Computed values

At the r²SCAN with HSE06 band edges level, HfGe₂ deposited on AlAs(001) (remark: this method failed a lab check: a barrier's change between two contacts on one III–V crystal; this method failed a lab check: a barrier's change between two nitrides or other such compounds on Si or Ge) shows an Ec − EF at the interface of 0.94 eV and an EF − Ev at the interface of 1.05 eV. According to r²SCAN+rVV10, a film of Ga(010) on N-terminated tungsten carbide-structured TaN(0001) has a work of separation (WoS) of 2.85 J m⁻², a Young's contact angle of 0 ° and an interfacial distance of 1.48 Å.